Calculated properties

Within DD-RSH-CAM, interstitial As in anatase titanium dioxide (remark: this charge state isn't settled) is found to have a dNN(As–O) at q = +5 of 1.70 Å, a dNN(As–O) at q = +3 of 1.78 Å and a dNN(As–O) at q = 0 of 1.86 Å.

Within DD-RSH-CAM, interstitial As in tetragonal lead titanate (space group No. 99) is found to have a dNN(As–O) at q = +5 of 1.76 Å, a dNN(As–O) at q = +3 of 1.83 Å and a dNN(As–O) at q = -1 of 1.79 Å.

An As-on-O substitution in tetragonal zirconia was studied in DD-RSH-CAM, where its dNN(As–O) at q = +7 equals 1.77 Å, its off-centre displacement of the As atom at charge +7 equals 1.67 Å, its dNN(As–O) at q = +1 equals 1.88 Å, its off-centre displacement of the As atom at charge +1 equals 0.42 Å, its dNN(As–Zr) at q = -1 equals 2.46 Å and its off-centre displacement of the As atom at charge -1 equals 0.39 Å.

Within DD-RSH-CAM, an As-on-Y substitution in cubic yttrium oxide (space group No. 206) (lattice site of multiplicity 8 and Wyckoff letter a, bonded to 6 O, bond lengths averaging 2.28 Å) is found to have a dNN(As–O) at q = +2 of 1.88 Å, an off-centre displacement of the As atom at charge +2 of 0.00 Å, a dNN(As–O) at q = 0 of 1.82 Å, an off-centre displacement of the As atom at charge 0 of 0.47 Å, a dNN(As–O) at q = -2 of 2.12 Å and an off-centre displacement of the As atom at charge -2 of 1.00 Å.

An As-on-O substitution in α-quartz silica was studied in r2SCAN meta-GGA, where its dNN(As–O) at q = +1 equals 2.13 Å, its off-centre displacement of the As atom at charge +1 equals 1.10 Å, its dNN(As–Si) at q = 0 equals 2.23 Å, its off-centre displacement of the As atom at charge 0 equals 0.81 Å, its dNN(As–Si) at q = -1 equals 2.18 Å and its off-centre displacement of the As atom at charge -1 equals 0.84 Å.

Within HSE06 hybrid DFT, As on Zr's site in HfZrO4 (space group Cmmm) is found to have a dNN(As–O) at q = +1 of 1.87 Å, an off-centre displacement of the As atom at charge +1 of 0.00 Å, a dNN(As–O) at q = -1 of 1.88 Å and an off-centre displacement of the As atom at charge -1 of 0.24 Å.

As on Ti's site in tetragonal BaTiO3 (space group P4mm) was studied in HSE06 hybrid DFT (remark: the perfect host is probably unstable at 0 K), where its dNN(As–O) at q = +1 equals 1.75 Å, its off-centre displacement of the As atom at charge +1 equals 0.12 Å, its dNN(As–O) at q = -1 equals 1.81 Å and its off-centre displacement of the As atom at charge -1 equals 0.26 Å.